Calculated properties

compound; symmetry; case; method; remark; result
isolated Si adatom on Mo(110); -; -; r²SCAN+rVV10; -; "distance to the nearest Mo atom (at the easiest hop's saddle) 2.41 Å; height above the clean surface's outermost atom (at the easiest hop's saddle) 1.89 Å; Bader charge (at the easiest hop's saddle) -0.25 e; magnitude of its Hirshfeld spin moment (at the easiest hop's saddle) 0.00 μB"
gas-phase reaction SeBr2 + H2O → SeBr(OH) + HBr; -; -; PBE0-D3(BJ); -; "magnitude of the transition state's imaginary frequency 593 cm-1; O-H distance in the transition state (breaking bond) 1.196 Å; Se-Br distance in the transition state (breaking bond) 2.913 Å; Br-H distance in the transition state (forming bond) 1.705 Å; Se-O distance in the transition state (forming bond) 1.899 Å"
solution-phase reaction H2O2 + In(OH)2(SbH2)(H2O) → H2O + In(OH)2(OSbH2)(H2O) (solvent: water); -; undissociated solutes at 1 mol L⁻¹ in pure water, no explicit solvent molecules; ωB97M-V/C-PCM//B3LYP-D4; checked against only a few measurements; Gibbs energy of reaction at 25 °C -270.0 kJ/mol
bare alpha-Al2O3 (0001); -; intact adsorbed acetylacetone (enol), coverage 0.73 × 10¹⁴ cm⁻²; r²SCAN on r²SCAN+rVV10 geometries; at best metastable, as a reacted form is lower; shift of the vacuum level by the adsorbate (relative to the adsorbate-free surface) -0.82 eV
Si(001)-2×1 with all other surface sites capped by H; -; band of the Si-H stretch of SiH bonded to Ge and two Si (one mode per cell) at the reacting site after the step Si2H6(g) → Si2H5* + H* (at the two atoms of one dimer (bare Si and bare Ge)), cell area 2.4 nm²; rev-vdW-DF2; "not checked against measurements; the product may have lower forms"; infrared intensity (per cell, field normal to the surface) 11 km/mol
the aqueous cleavage of the Si-H bond of SiH2(GeH3)-H (a cluster model of SiGe) by F⁻; -; 3 further explicit waters, etchant at 1 mol/L, associative path; r²SCAN-D4/SMD//B3LYP-D4; "this method missed its lab check; the change with temperature is unreliable"; log10 of the Eyring rate per bond in s⁻¹ (80 °C, 1 mol/L of etchant) -3.2
Lu3Cu4Ge4; Immm; r²SCAN geometry, a < b < c setting; HSE06 + Boltzmann transport with a constant mean free path; not checked against measurements; "transverse orbital magnetoresistance Δρ/ρ (averaged over three axes, with field times mean free path at 100 T nm) 1.5 %; transverse orbital magnetoresistance Δρ/ρ (averaged over three axes, with field times mean free path at 1000 T nm) 36 %; longitudinal orbital magnetoresistance Δρ/ρ (averaged over three axes, with field times mean free path at 100 T nm) 0.45 %; longitudinal orbital magnetoresistance Δρ/ρ (averaged over three axes, with field times mean free path at 1000 T nm) 7.8 %"
β-Si3N4(0001) with 6.0 NH2/nm² and 6.0 NH/nm²; -; "band of the rock of CH3 bonded to N (the 3rd highest in wavenumber of 4 such; one mode per cell) at the reacting site after the step N-H* + SiMe3(NMe2) → N-SiMe2(NMe2)* + CH4, cell area 1.5 nm²"; rev-vdW-DF2; "such values missed their lab check in r2SCAN+rVV10; the product may have lower forms"; harmonic wavenumber 1086 cm-1